Calculated properties

B2 ZnMn was studied in DFT-r2SCAN, where its density equals 7.07 g/cm³, its energy above competing phases equals -10 meV/atom, its cohesive energy equals 2.46 eV/atom and its states at Fermi level equals 0.37 per eV per atom. VTi7Sr8N16 (P4mm) was studied in DFT-r2SCAN, where its largest atomic moment equals 0.55 μB, its magnetisation equals 0.00 T, its size of the spin polarisation at Fermi level equals 0.00 % and its lead of parallel spins over the best other order equals -35 meV per magnetic atom. MgGe2Bi2 (P3) was studied in r2SCAN+rVV10, where its density equals 6.96 g/cm³, its energy above competing phases equals 78 meV/atom, its cohesive energy equals 3.03 eV/atom and its states at Fermi level equals 0.18 per eV per atom. Within r2SCAN+U+rVV10, Ni3BiO6 (R-3) is found to have a largest atomic moment of 1.70 μB, a magnetisation of 0.11 T and a lead of parallel spins over the best other order of -12 meV per magnetic atom. Within DFT-r2SCAN, AlMnSi2 (Cmcm) is found to have a density of 4.47 g/cm³, an energy above competing phases of 292 meV/atom, a cohesive energy of 3.99 eV/atom and a states at Fermi level of 0.16 per eV per atom. Within DFT-r2SCAN, Mn3Te4 (Cmmm) is found to have a largest atomic moment of 4.39 μB, a magnetisation of 0.81 T, a size of the spin polarisation at Fermi level of 100 % and a lead of parallel spins over the best other order of 30.9 meV per magnetic atom. Within DFT-r2SCAN, α-molybdenum diboride is found to have a net moment of 0.00 μB per atom. Within DFT-r2SCAN, Zn2NaPo2 (C2/m) (treated as non-magnetic) is found to have an energy of formation of -0.37 eV per atom. Within DFT-r2SCAN, Nb8C (C2/m) is found to have a density of 8.24 g/cm³, an energy above competing phases of 74 meV/atom, a cohesive energy of 6.69 eV/atom and a states at Fermi level of 0.97 per eV per atom. Cu2PdLa (Cmcm) was studied in r2SCAN+rVV10, where its density equals 8.52 g/cm³, its cohesive energy equals 4.61 eV/atom and its states at Fermi level equals 0.405 per eV per atom. Within r2SCAN+U, manganese tetraborate (Cmcm) is found to have a volume of 7.8 Å³ per atom. Hf2PdO5 (P-1) was studied in the learned potential PET-MAD, at its own relaxed structure and not DFT's, where its volume in a learned potential, at its own relaxed structure equals 12.36 Å³ per atom, its formation energy in a learned potential, at its own relaxed structures equals -2.852 eV per atom and its energy above rivals in a learned potential, at its own relaxed structures equals 151 meV per atom. Si3BN5 (P-62c) was studied in DFT-r2SCAN, where its density equals 3.02 g/cm³, its energy above competing phases equals 60 meV/atom and its cohesive energy equals 6.15 eV/atom. Within DFT-r2SCAN, Al4O5 (C2/c) is found to have a calculated band gap of 2.84 eV. The (421) surface of Co5Ni2 (C2/m) was studied in DFT-r2SCAN, where its surface energy equals 2.63 J/m². Within r2SCAN+U, the (0001) surface plane of OsFeMn2O6 (R3) is found to have a surface energy of 0.88 J/m².